First-principles data

crystal & symmetry & system & method & remark & result \\
\hline
Mg1 O2 & Pa3̄ & - & LDA & without LO-TO splitting & highest Γ-point phonon frequency 929 cm-1 \\
In1 O4 Sc1 Zn1 & R3m & - & LDA & - & volume per atom 12.3 Å3/atom \\
perovskite-type RbNbO₃ & Amm2 & (001)-plane biaxial strain: +1% & PBEsol & - & distance from Nb to its farthest first-shell neighbor 2.257 Å; strain along the (001) plane normal -0.525 % \\
Cu3 Ni2 & C2/m & - & EAM (force field) & - & volume per atom 11.6 Å3/atom \\